[r²SCAN] low-density amorphous InGaZnO₄ (5.53 g/cm³), Ga atom (neighbours O at 1.83, 1.87, 1.88 and 2.34 Å; H at 1.69 Å; nearest metal Ga at 2.93 Å; 1.69 Å from the defect) at an O vacancy holding one H (charge +1; as H on metal; the missing O was bonded to 1 In, 1 Ga and 2 Zn; nearest metals Ga at 1.9 Å, Zn at 2.0 Å, In at 2.3 Å, Zn at 2.6 Å and Ga at 3.5 Å) (remark: not checked against measurements; a learned potential made the glass; without the cell's charged background, about 0.2 eV higher per unit of positive charge; with the core hole its sign may differ): Ga 1s XPS binding energy shift (initial-state approximation) referenced to the mean of all Ga sites in the defect-free film = 0.58 eV, initial-state Ga 1s core-level binding energy shift relative to the same atom in the defect-free structure = 0.56 eV